When pyrite-type MgF2 (100) (terminated by F over Mg) is calculated with r2SCAN meta-GGA, the surface energy is 1.0 J/m2.
When Heusler Ru2MnGe (110) (terminated by Ru2MnGe over Ru2MnGe) is calculated with r2SCAN meta-GGA, the surface energy is 2.1 J/m2.
We ran r2SCAN meta-GGA on Ruddlesden-Popper K3Cu2F7 (101) (terminated by half a layer of F over CuF, F and K) and found that its surface energy is 0.5 J/m2.
When the (110) surface of AmSb (space group Fm-3m) (ending in AmSb over AmSb) is calculated with r²SCAN+rVV10, the surface energy is 1.1 J/m2.